Calculated properties

Calculations on WTaNbAl₉ (Fmm2) with DFT (PBEsol) yield an intrinsic resistivity at 300 K of 59.0 uOhm cm. Calculations on CaAuAg (Imma) with DFT (PBEsol) yield an intrinsic resistivity at 300 K of 16.7 uOhm cm. With DFT (r2SCAN), we obtain for BaPdInGa (R3m) an intrinsic resistivity at 300 K of 64.2 uOhm cm. With DFT (r2SCAN), we obtain for TiAgZnAl (F-43m) an intrinsic resistivity at 300 K of 43.6 uOhm cm.